Simulation summary

compound & functional & net change in energy since the start [eV] \\
\hline
Si: the Si(001) surface with 1 Cl and 2 F added, and 1 Si removed, structure e76881 & PBEsol & 0.51 \\